First-principles data

PBEsol on HSE06 geometries gives a Zn–Zr defect pair (Zn<sub>In</sub>–Zr<sub>In</sub>) in c-indium oxide (charge +1, spin 1/2, on the In site with 6 O at a mean 2.19 Å and the In site with 6 O at a mean 2.19 Å, about C1 symmetry, nucleus: Zn with 5 O at 2.05 to 2.18 Å, part of the defect, 2.67 Å from the atom with the most spin) a quadrupole coupling eQVzz/h of ⁶⁷Zn of -15.1 MHz and a net spin on the atom (in its Voronoi cell) of 0.015 electrons. PBEsol on HSE06 geometries gives a Pd-on-Zn substitution (Pd<sub>Zn</sub>) in B4 zinc oxide (charge +2, spin 1, about C3v symmetry, nucleus: Zn with 4 O at 1.92 to 2.06 Å, 3.02 Å from the atom with the most spin, mean of 3 alike) a quadrupole coupling eQVzz/h of ⁶⁷Zn of 28.2 MHz and a net spin on the atom (in its Voronoi cell) of 0.002 electrons. DFT-HSE06 gives a Ti–Zn defect pair (Ti<sub>Al</sub>–Zn<sub>Al</sub>) in wurtzite aluminum nitride (charge -1, spin 1/2, about Cs symmetry, nucleus: Zn with 4 N at 2.00 to 2.05 Å, part of the defect, 2.95 Å from the atom with the most spin) a quadrupole coupling eQVzz/h of ⁶⁷Zn of 9.30 MHz, a field-gradient asymmetry η of 0.54 and a net spin on the atom (in its Voronoi cell) of 0.003 electrons. r2SCAN on HSE06 geometries predicts that a Zn–Zn defect pair (Zn<sub>Ga</sub>–Zn<sub>Ga</sub>) in monoclinic gallium oxide (charge -1, spin 1/2, on the Ga site with 4 O at a mean 1.84 Å and the Ga site with 4 O at a mean 1.84 Å, about Cs symmetry, nucleus: Zn with 4 O at 1.89 to 1.99 Å, part of the defect, 1.99 Å from the atom with the most spin, mean of 2 alike) has a quadrupole coupling eQVzz/h of ⁶⁷Zn of 20.5 MHz and a net spin on the atom (in its Voronoi cell) of 0.013 electrons. r2SCAN on HSE06 geometries gives Zn on Al's site next to Zn on Al's site in alpha-Al2O3 (R-3c) (charge -1, spin 1/2, about C1 symmetry, nucleus: Zn with 6 O at 1.93 to 2.16 Å, part of the defect, 1.96 Å from the atom with the most spin) (remark: HSE06, which gave the structure, may spread the hole too far) a quadrupole coupling eQVzz/h of ⁶⁷Zn of 19.4 MHz and a net spin on the atom (in its Voronoi cell) of 0.067 electrons. r2SCAN on HSE06 geometries predicts that Co on Ga's site in InGaZnO4 (P2/m) (Ga and Zn ordered in rows, charge -1, spin 3/2, about Cs symmetry, nucleus: Zn with 4 O at 1.94 to 2.01 Å, 3.31 Å from the atom with the most spin, mean of 2 alike) (remark: the sign means little, as η is near 1) has a quadrupole coupling eQVzz/h of ⁶⁷Zn of -7.84 MHz. DD-PBE0 on HSE06 geometries gives N on O's site next to Zn on Sn's site in rutile SnO2 (P42/mnm) (charge +2, spin 1/2, about C1 symmetry, nucleus: Zn with 3 O at 1.86 to 1.91 Å and 1 N at 2.17 Å, part of the defect, 2.17 Å from the atom with the most spin) a quadrupole coupling eQVzz/h of ⁶⁷Zn of 39.1 MHz and a net spin on the atom (in its Voronoi cell) of 0.031 electrons.